formula; symmetry; functional; result
F19 O5 V6; P1; r2SCAN+U+rVV10; "in-plane electron effective mass 6.2 m0; m*_DOS (electrons) 11 m0; conduction band effective density of states Nc at 300 K 9e+20 per cm³; ΔE to next CB (same spin) 0.02 eV; hole effective mass 14 m0; hole effective mass parallel to the layers 9.0 m0"
Mn2Fe3V(PO4)6; R3; r2SCAN+U; "Mn 3d electron count per atom (filled states) 5.1; occupied Mn 3d band centre relative to the VBM -2.12 eV; Fe 3d electron count per atom (filled states) 5.6; occupied Fe 3d band centre relative to the VBM -6.18 eV; V 3d electron count per atom (filled states) 2.8; occupied V 3d band centre relative to the VBM -5.01 eV"